Calculated properties

When the gas-phase dissociation AlMe3(C2H4)⁺ → AlMe2(C2H4) + CH3⁺ is calculated with ωB97M-V//ωB97X-D3(BJ) (remark: not checked against measurements), the dissociation energy at 0 K is 4.12 eV.